compound & symmetry & functional & formation energy per atom [eV per atom] \\
\hline
PtBi & Pmma & optB86b-vdW & -0.16 \\
AgInZrF8 & P-1 & HSE & -2.94 \\
ZrInAgS$_{4}$ & #91 & r2SCAN+rVV10 & -1.08 \\
Nb2Te & P4/nmm & r2SCAN+D4 & -0.35 \\
HfSnS3 & Pnma & r2SCAN+rVV10 & -1.25 \\
Ba4Sr4Y4Al3SiO17N2F & Cm & r²SCAN & -3.17 \\
InNb & #129 & r2SCAN+rVV10 & -0.02 \\
MgCdZn2Se4 & I-42m & r2SCAN+rVV10 & -0.94 \\